HSE06 on r²SCAN geometries predicts that an O atom (bonded to 1 In, 1 Ga and 2 Zn; 3.10 Å from the defect) at an O vacancy holding one H (charge +1; as H on metal; the missing O was bonded to 3 In; nearest metals In at 1.9 Å, In at 2.1 Å, In at 2.1 Å, Zn at 3.2 Å and Zn at 3.4 Å) in low-density amorphous InGaZnO4 (4.75 g/cm³) (remark: such values missed their lab check; a learned potential made the glass) has a ¹⁷O quadrupolar coupling constant C_Q of 3.93 MHz. r²SCAN+rVV10 predicts that RuCpEt(CO)2 adsorbed on α-cristobalite SiO2(101) with 2.4 OSiMe3 and 2.4 OH per nm² (adsorbed without dissociation, 0.61/nm²) (remark: not checked against measurements; one of several forms of this termination) has an adsorption energy, negative when adsorption is favourable of -0.56 eV.